Simulation summary

We ran MACE-MPA-0 (machine-learned potential) on neutral Ga_Si in Li2Ga2SiGe (space group P-4m2, no. 115) (24-atom cell, from the pure elements) and found that its defect formation energy is -0.30 eV.

When sapphire (Al2O3) is calculated with GGA-PBE, the cell parameter a is 4.808 Å and the c-axis length is 13.12 Å. In the lab, it shows a = 4.758, c = 12.991 Å (sapphire, 298 K).

When Pd6Ge2Si (space group P-6, no. 174) is calculated with GGA-PBEsol, the cell parameter a is 6.603 Å and the c-axis length is 3.462 Å.

When Al6NP2As3 (space group Cm) is calculated with LDA, the electron effective mass is 0.18 m_e.

When the (100) surface of BaCoNiAs2 (space group I-4m2) (7.9 Å film) is calculated with LDA, the electron work function is 3.50 eV.

We ran GGA-PBE on a Si2GeN4(010) slab (space group P21/m, no. 11) (7.4 Å film) (remark: doubtful: it includes the strain energy of another functional's geometry) and found that its surface energy γ is 2.42 J/m2.

We ran PBE0@PBE on a (11-20) film of GeTe (about 13 Å thick) and found that its ionization energy is 5.32 eV.

We ran r²SCAN+rVV10 on MgS (space group P63mc, no. 186) and found that its theoretical bandgap energy is 3.96 eV.